Computed values

2H-WS$_2$:I (P63/mmc, [I] = 7.7×10²⁰ cm⁻³, 2.08% of S sites), periodically doped bulk layered solid, neutral dopants, cell held at the pristine r2SCAN+rVV10 size and shape, no spin-orbit interaction by TASK on r²SCAN+rVV10 geometries (remark: not checked against measurements; its carriers are neither clearly free nor bound) → I share of the CB edge 2.6 %, difference in conduction band edge energy between spin channels (minority minus majority) 0.016 eV